First-principles data

| Crystal | Symmetry | Method | Average energy of a set of vacancies [eV] |
|---|---|---|---|
| Ti2Fe3Al | P63/mmc | r2SCAN meta-GGA | 2.55 |
| LiY4AlSi2 | C2/m | r2SCAN meta-GGA | 1.20 |
| ThNiCu2 | R-3m | r2SCAN meta-GGA | 0.41 |
| FeB-type YCu | Pnma | r2SCAN meta-GGA | 1.60 |